monoclinic BiCo₂BP₂O₁₀ (space group P2₁/m, no. 11) by r2SCAN+U → phonon free energy Fph(50 K) 91 meV per atom, phonon free energy Fph(100 K) 90 meV per atom, phonon free energy Fph(200 K) 82 meV per atom, phonon free energy Fph(298 K) 69 meV per atom, phonon free energy Fph(600 K) -4 meV per atom, phonon free energy Fph(1000 K) -151 meV per atom
monoclinic Sr₂ZnWO₆ by r2SCAN → root-mean-square displacement of Sr along one axis at 0 K 0.042 Å, root-mean-square displacement of Zn along one axis at 0 K 0.041 Å, root-mean-square displacement of W along one axis at 0 K 0.027 Å, root-mean-square displacement of O along one axis at 0 K 0.060 Å
orthorhombic BaMgTe₂O₇ (space group Ama2, no. 40) by r2SCAN → second-order elastic constant C44 27.5 GPa, second-order elastic constant C55 57.6 GPa, second-order elastic constant C66 34.5 GPa
rhombohedral K₃Ag₃As₂ (space group R-3m, no. 166) by r2SCAN + SOC → intrinsic carrier concentration at 600 K 2.1e+14 cm^-3, intrinsic carrier concentration at 900 K 3.3e+16 cm^-3
tetragonal Ga₂GeTe (space group I-42d, no. 122) by r2SCAN + SOC (remark: The undoped crystal's own electrons and holes change the coefficient by 10 μV/K or more up to 10¹⁸ per cm³ at 900 K, and the second set's often at heavier doping and lower temperature too. Those values hang on the gap, and on giving electrons and holes the same relaxation time. r2SCAN usually makes a gap too narrow. HSE06 gives these bands a gap of 1.00 eV) → intrinsic Seebeck coefficient at 600 K with DOS scattering -524 uV/K, intrinsic Seebeck coefficient at 900 K with DOS scattering -352 uV/K
orthorhombic Mg₂VN₃ (space group Cmc2₁, no. 36), at 600 K by r2SCAN → wavenumber below which modes carry 50% of the heat in a polycrystal with 100 nm grains 151 cm-1, wavenumber below which modes carry 90% of the heat in a polycrystal with 100 nm grains 313 cm-1
GaRhS3 (space group Pnma), electrons by r2SCAN + SOC → S (900 K, doping 1e+18 cm⁻³) -814 uV/K, S (900 K, doping 1e+19 cm⁻³) -616 uV/K, S (900 K, doping 1e+20 cm⁻³) -418 uV/K, S (900 K, doping 1e+21 cm⁻³) -224 uV/K
Sr2Ru3O10 (space group P-1) by r2SCAN → percentage lattice strain Δa/a at 1% volume dilatation 0.08, percent change in lattice parameter b per 1% change in volume 1.23, Δc/c (%) per 1% ΔV/V 0.16
ZrW2O8 (space group P-3m1) by HSE06 → clamped-ion dielectric permittivity ε(∞) 3.53, refractive index (RI) 1.88, Δn 0.115, normal-incidence reflectivity from ε∞ 0.093, αe 18.2 Å³ per formula unit
trirutile ZnTa₂O₆, mobile holes (h⁺) by r2SCAN + SOC → S (300 K, doping 1e+18 cm⁻³) 584 uV/K, S (300 K, doping 1e+19 cm⁻³) 387 uV/K, S (300 K, doping 1e+20 cm⁻³) 200 uV/K, S (300 K, doping 1e+21 cm⁻³) 80 uV/K
Na₂MgSi₅O₁₂ clinopyroxene, mobile holes (h⁺) by HSE06 + SOC (remark: The holes are so heavy that they may hop rather than move in bands, which the calculation assumes) → S (600 K, doping 1e+18 cm⁻³) 825 uV/K, S (600 K, doping 1e+19 cm⁻³) 627 uV/K, S (600 K, doping 1e+20 cm⁻³) 429 uV/K, S (600 K, doping 1e+21 cm⁻³) 233 uV/K
Mg2SnSiAs4 (space group I-4) by HSE06 + SOC → undoped electrical conductivity over relaxation time at 900 K 5.2e-05 ×10¹⁸ per Ω m s
orthorhombic Li₃Sr₂TaN₄ (space group Pnnm, no. 58) by r2SCAN → static dielectric constant κ 16
Cu2(PO4)F (space group C2/c) by r2SCAN (remark: without LO-TO splitting) → maximum zone-center phonon frequency (no LO-TO splitting) 1133 cm-1
monoclinic PbV₂O₆ (space group C2/m, no. 12), mobile electrons by r2SCAN + SOC (remark: The electrons are so heavy that they may hop rather than move in bands, which the calculation assumes) → S (900 K, doping 1e+18 cm⁻³) -860 uV/K, S (900 K, doping 1e+19 cm⁻³) -662 uV/K, S (900 K, doping 1e+20 cm⁻³) -463 uV/K, S (900 K, doping 1e+21 cm⁻³) -262 uV/K
Ca2PbO4 (space group Pbam) by r2SCAN → average on-site force constant of Ca 137 N/m, average on-site force constant of Pb 335 N/m, average on-site force constant of O 143 N/m
tetragonal Al₂BiAs (space group I-42d, no. 122), mobile electrons by HSE06 + SOC → S (900 K, doping 1e+18 cm⁻³) -584 uV/K, S (900 K, doping 1e+19 cm⁻³) -395 uV/K, S (900 K, doping 1e+20 cm⁻³) -230 uV/K, S (900 K, doping 1e+21 cm⁻³) -109 uV/K
EuNi2Si2 (space group I4/mmm) by PBEsol → current-weighted MFP at 300 K 5.6 nm, abs((j_↑ − j_↓)/(j_↑ + j_↓)) 0.0 %
trigonal Cs₄Au₆S₅ (space group P31m, no. 157) by r2SCAN+rVV10 and r2SCAN → square of the largest thickness-shear coupling factor k 0.2 %, max. e31,f (clamped film) 0.06 C m⁻², largest piezoelectric energy harvesting (PEH) figure of merit 0.06 GPa
monoclinic Ge₂Sb₂Te₅ (space group Cm, no. 8) by HSE06 + SOC → intrinsic Seebeck coefficient at 300 K with DOS scattering -53 uV/K, intrinsic Seebeck coefficient at 600 K with DOS scattering -52 uV/K, intrinsic Seebeck coefficient at 900 K with DOS scattering -52 uV/K
monoclinic ZnAl₂Se₂S₂ (space group C2, no. 5) by r2SCAN → enthalpy of formation -1.1 eV atom⁻¹
orthorhombic WO₃ (space group Pbcm, no. 57), W 4f7/2 core level by HSE06 → core-level-to-VBM binding energy difference 32.78 eV
Sr3AgBiO6 (space group R-3c), at 300 K by r2SCAN → cubic-to-harmonic force ratio in percent at classical thermal displacements 18, percentage contribution of four-phonon processes to the scattering of heat-carrying phonons 20, coherences' conductivity κC as a percentage of total lattice thermal conductivity 27
orthorhombic NaGe₂N₃ (space group Cmc2₁, no. 36) by r2SCAN → nearest-neighbour bond length d(Ge–N) 1.79 Å, nearest-neighbour bond length d(Na–N) 2.35 Å
triclinic BaBS₃ (space group P1, no. 1) by r2SCAN+rVV10 and r2SCAN (remark: signs depend on the cell's orientation) → piezoelectric stress coefficient e31 -0.03 C m⁻², piezoelectric stress coefficient e32 0.11 C m⁻², piezoelectric stress coefficient e33 -0.05 C m⁻², piezoelectric stress coefficient e34 0.01 C m⁻², piezoelectric stress coefficient e35 0.04 C m⁻², piezoelectric stress coefficient e36 -0.07 C m⁻²
α-Zn₃(BO₃)(PO₄) by r2SCAN → NLO coefficient d_powder 0.54 pm/V, largest nonlinear optical coefficient d with fundamental and second harmonic polarised in the same direction 0.99 pm/V, Miller coefficient 0.060 pm/V
tetragonal Ba₂SeO₅ (space group I4mm, no. 107) by r2SCAN → static dielectric constant κ 10
tetragonal LiBa₄CuO₄(CO₃)₂ (space group I-42m, no. 121) by r2SCAN (remark: signs depend on the cell's orientation) → r41^el -0.86 pm/V, r63^el -0.77 pm/V
rhombohedral CdSnF₆ (space group R-3, no. 148), at 300 K by r2SCAN → median phonon MFP for thermal transport 10 nm, median phonon group velocity (heat-carrying modes) 2.3 km s⁻¹, median heat-carrier lifetime 4.6 ps
SrLaCoO4 (space group I4mm) by r2SCAN+U → enthalpy of formation -2.7 eV atom⁻¹
MnP4 (space group Cc) by r2SCAN → temperature coefficient of the band gap at 300 K -0.32 meV/K, zero-point renormalization of the band gap -102 meV, band gap renormalization at 300 K -152 meV, Eg(300 K) − Eg(0 K) -50 meV, isotropic average of the electronic dielectric tensor 16.90
tetragonal NaBH₄ (space group P4₂/nmc, no. 137), mobile holes (h⁺) by HSE06 + SOC → (PF/τ)_max (300 K) 13 ×10¹⁰ W/(m K² s), (PF/τ)_max (600 K) 34 ×10¹⁰ W/(m K² s), (PF/τ)_max (900 K) 46 ×10¹⁰ W/(m K² s)